First-principles data

HgCdTe2 (space group R3m) by r2SCAN+rVV10 -> bulk elastic modulus 43 GPa